DFT results

WSi2 in I4/mmm, Co on Si's site, rich limits set by the pure elements or spontaneous vacancies, ignoring other compounds
functional: optB86b-vdW on r2SCAN geometries
remark: not checked against measurements; may not be converged with the cell's size; the lone guest isn't fully relaxed
solution energy of Co under W-rich conditions, relative to bulk Co: 1.35 eV
solution energy of Co under Si-rich conditions, relative to bulk Co: 1.82 eV

amorphous Ga2O3, one He atom, at one cell's lowest site, centred 2.3 Å from the nearest atom of the undisturbed glass, closest contact He to O 2.38 Å
functional: PBE0-D3(BJ) on r2SCAN+rVV10 geometries
remark: not checked against measurements; a learned potential made the glass
insertion energy (from the gas phase, negative when bound): 0.19 eV

TaN in P-6m2, No. 187, silver incorporated on the nitrogen sublattice, rich limits from the elemental reference phases or the onset of spontaneous vacancy formation, neglecting secondary compound phases
functional: PBEsol on r2SCAN geometries
remark: not checked against measurements; may not be converged with the cell's size
solution energy of Ag under Ta-rich conditions, relative to bulk Ag: 9.74 eV
solution energy of Ag under N-rich conditions, relative to bulk Ag: 12.40 eV

Al3O3N (amorphous), one Ar atom, lowest-energy solute site in one amorphous cell, centred 2.14 Å from the nearest atom of the solute-free host, minimum solute–host separation r(Ar–Al) = 2.49 Å
functional: PBE0-D3(BJ) on r2SCAN+rVV10 geometries
remark: not checked against measurements; a learned potential made the glass; bonds of the glass change
insertion energy (from the gas phase, negative when bound): 2.22 eV

an extra Zn atom in hydrogenated amorphous silicon carbonitride (SiCN:H) with 39% H, charge +2, Fermi level at mid-gap, mean over cells' lowest sites
functional: PBEsol on r2SCAN geometries
remark: not checked against measurements; the glass is a bond-switching model; the glass settled further in some cells
E_sol (ref. bulk Zn): 2.94 eV
insertion energy relative to an isolated Zn atom: 1.36 eV

Mo2C in Pbcn, Al on Mo's site, rich limits set by the pure elements or spontaneous vacancies, ignoring other compounds
functional: r2SCAN meta-GGA
remark: not checked against measurements
solution energy of Al under Mo-rich conditions, relative to bulk Al: 0.36 eV
solution energy of Al under C-rich conditions, relative to bulk Al: 0.11 eV

a-C:H (36 at.% H, C96H54), one Ar atom, lowest-energy solute site in one amorphous cell, centred 2.8 Å from the nearest atom of the solute-free host, minimum solute–host separation r(Ar–H) = 2.80 Å
functional: PBE0-D3(BJ) on r2SCAN+rVV10 geometries
remark: not checked against measurements; the glass is a bond-switching model
insertion energy (from the gas phase, negative when bound): -0.24 eV

tetragonal Al3Ti in I4/mmm, Ta substitutional on Al (Ta_Al), lowest-energy inequivalent site
functional: optB86b-vdW on r2SCAN geometries
remark: not checked against measurements
dissolution energy of Ta with elemental bulk Ta and Al as reference states: 0.71 eV

Ta2O5 (amorphous), one H2 molecule, lowest-energy solute site in one amorphous cell, centred 2.4 Å from the nearest atom of the solute-free host, minimum solute–host separation r(H–O) = 2.21 Å
functional: r2SCAN on r2SCAN+rVV10 geometries
remark: not checked against measurements; a learned potential made the glass
insertion energy (from the gas phase, negative when bound): 0.17 eV

cubic Co in Fm-3m, C–vacancy complex, FM order, 5 Co around C, vacancy creation included, C from CH4 decomposition with H2 evolution
functional: PBEsol on rescaled RPBE geometries
remark: not checked against measurements
energy of solution ΔE_sol (ZPE not included): 3.38 eV
heat of solution with the ZPE correction calculated in RPBE: 2.83 eV

additional ruthenium atom in the amorphous Si4O5N2 matrix, charge state q = 0, lowest-energy site per supercell, averaged over supercells
functional: PBEsol on r2SCAN geometries
remark: not checked against measurements; a learned potential made the glass
E_sol (ref. bulk Ru): 3.58 eV
insertion energy relative to an isolated Ru atom: -4.19 eV

an extra Y atom in amorphous Si4O5N2, charge +2, Fermi level at mid-gap, mean over cells' lowest sites
functional: r2SCAN meta-GGA
remark: not checked against measurements; a learned potential made the glass
E_sol (ref. bulk Y): -0.46 eV
insertion energy relative to an isolated Y atom: -4.58 eV

SiO2 (amorphous), one HCl molecule, lowest-energy solute site in one amorphous cell, centred 3.11 Å from the nearest atom of the solute-free host, minimum solute–host separation r(H–O) = 1.85 Å
functional: PBE0-D3(BJ) on r2SCAN+rVV10 geometries
remark: not checked against measurements; a learned potential made the glass
insertion energy (from the gas phase, negative when bound): -0.39 eV

an extra Y atom in amorphous Ti37Al27C36, relaxed from the largest voids, mean over sites
functional: PBEsol on r2SCAN geometries
remark: not checked against measurements; a learned potential made the glass
E_sol (ref. bulk Y): -0.39 eV

an extra Al atom in organosilicate glass (SiCOH) with two methyl groups to three Si, charge +2, Fermi level at mid-gap, mean over cells' lowest sites
functional: DD-PBE0 on r2SCAN geometries
remark: not checked against measurements; the glass is a bond-switching model
insertion energy relative to an isolated Al atom: -0.95 eV

borophosphosilicate glass (Si28B6P4O75, B:P:Si = 3:2:14), one NH3 molecule, lowest-energy solute site in one amorphous cell, centred 2.17 Å from the nearest atom of the solute-free host, minimum solute–host separation r(N–B) = 1.67 Å
functional: r2SCAN+rVV10
remark: not checked against measurements; the glass is a bond-switching model
insertion energy (from the gas phase, negative when bound): -1.04 eV
solution-energy zero-point correction ΔE_ZPE: 0.17 eV

trigonal Ta2C in P-3m1, Ru substitutional on Ta (Ru_Ta)
functional: r2SCAN meta-GGA
remark: not checked against measurements
dissolution energy of Ru with elemental bulk Ru and Ta as reference states: 1.86 eV

extra Ba atom in OSG (SiCOH) with a methyl group on every Si, +2 charge state, Fermi level at the middle of the gap, averaged over supercells using the most stable site in each
functional: PBEsol on r2SCAN geometries
remark: not checked against measurements; the glass is a bond-switching model
E_sol (ref. bulk Ba): -0.85 eV
insertion energy relative to an isolated Ba atom: -2.97 eV

an extra Sc atom in hydrogenated amorphous silicon carbonitride (SiCN:H) with 39% H, charge +1, Fermi level at mid-gap, mean over cells' lowest sites
functional: DD-PBE0 on r2SCAN geometries
remark: not checked against measurements; the glass is a bond-switching model
insertion energy relative to an isolated Sc atom: -4.45 eV

Mo2N in I41/amd, interstitial Mn
functional: r2SCAN meta-GGA
remark: not checked against measurements; the host's order may not be its lowest; the perfect host can distort, which makes this less sure; a lower, rearranged form of the interstitial may be missing
dissolution energy of Mn, referenced to bulk Mn: 4.13 eV

porous organosilica glass (SiCOH) with Me/Si = 2/3 (simulation cell: Si27C18O45H54), one triplet O2 molecule, lowest-energy solute site in one amorphous cell, centred 3.1 Å from the nearest atom of the solute-free host, minimum solute–host separation r(O–H) = 2.83 Å
functional: rev-vdW-DF2 on r2SCAN+rVV10 geometries
remark: not checked against measurements; the glass is a bond-switching model; the search can miss sites where the gas takes an electron or reacts
insertion energy (from the gas phase, negative when bound): -0.21 eV

hexagonal Ru in P6_3/mmc, Cl–vacancy complex, Cl neighboring 9 Ru, incl. vacancy formation, μ_Cl from HCl with H2 as product
functional: r2SCAN+rVV10 on rescaled r2SCAN geometries
remark: not checked against measurements
energy of solution ΔE_sol (ZPE not included): 4.49 eV
solution energy including r2SCAN zero-point energy: 4.48 eV

cubic WN in Pm-3m, Ti substitutional on W (Ti_W)
functional: optB86b-vdW on r2SCAN geometries
remark: not checked against measurements
dissolution energy of Ti with elemental bulk Ti and W as reference states: -1.40 eV

Si4O5N2 (amorphous), one NH3 molecule, lowest-energy solute site in one amorphous cell, centred 2.4 Å from the nearest atom of the solute-free host, minimum solute–host separation r(N–Si) = 2.04 Å
functional: rev-vdW-DF2 on r2SCAN+rVV10 geometries
remark: not checked against measurements; a learned potential made the glass
insertion energy (from the gas phase, negative when bound): -0.74 eV

additional nickel atom in the amorphous Al2O3 matrix, +2 charge state, Fermi level at the middle of the gap, averaged over supercells using the most stable site in each
functional: r2SCAN+rVV10 on r2SCAN geometries
remark: not checked against measurements; a learned potential made the glass; the glass settled further in some cells
E_sol (ref. bulk Ni): 1.61 eV
insertion energy relative to an isolated Ni atom: -3.24 eV

cubic Cu in Fm-3m, N interstitial (N_i), lowest-energy site, N coordinated by 6 Cu, N from NH3 with H2 released
functional: RPBE on rescaled r2SCAN geometries
remark: the same calculation in r2SCAN missed its lab check on heats of solution
energy of solution ΔE_sol (ZPE not included): 3.18 eV
solution energy including r2SCAN zero-point energy: 2.77 eV

cubic Al2Pt in Fm-3m, F bound to the Pt vacancy, Pt vacancy creation plus F insertion beside 2 Al, chemical potentials set by F2 gas and pure platinum
functional: r2SCAN+rVV10 on rescaled r2SCAN geometries
remark: not checked against measurements
energy of solution ΔE_sol (ZPE not included): -0.37 eV
solution energy including r2SCAN zero-point energy: -0.36 eV

cubic AlRu in Pm-3m, Sn substitutional on Ru (Sn_Ru), chemical potentials bounded by the elemental phases or spontaneous vacancy formation, competing compounds not considered
functional: PBEsol on r2SCAN geometries
remark: not checked against measurements; may not be converged with the cell's size
solution energy of Sn under Ru-rich conditions, relative to bulk Sn: 1.15 eV
solution energy of Sn under Al-rich conditions, relative to bulk Sn: -0.10 eV

extra Mo atom in OSG (SiCOH) with a methyl group on every Si, charge state q = 0, lowest-energy site per supercell, averaged over supercells
functional: DD-PBE0 on r2SCAN geometries
remark: not checked against measurements; the glass is a bond-switching model
insertion energy relative to an isolated Mo atom: -0.55 eV

tetragonal Al2Cu in I4/mcm, Ge substitutional on Al (Ge_Al)
functional: RPBE on r2SCAN geometries
remark: not checked against measurements
dissolution energy of Ge with elemental bulk Ge and Al as reference states: 0.38 eV

cubic ZrN in Fm-3m, F bound to the N vacancy, N vacancy creation plus F insertion beside 6 Zr, chemical potentials set by F2 gas and pure nitrogen
functional: PBEsol on rescaled r2SCAN geometries
remark: not checked against measurements
energy of solution ΔE_sol (ZPE not included): 0.37 eV
solution energy including r2SCAN zero-point energy: 0.38 eV

hydrogenated amorphous silicon carbonitride (a-SiCN:H, 21 at.% H, Si46N32C26H28 cell), one CO molecule, lowest-energy solute site in one amorphous cell, centred 2.35 Å from the nearest atom of the solute-free host, minimum solute–host separation r(C–H) = 2.28 Å
functional: PBE0-D3(BJ) on r2SCAN+rVV10 geometries
remark: not checked against measurements; the glass is a bond-switching model; for the intact gas, which may also react with the glass
insertion energy (from the gas phase, negative when bound): -0.26 eV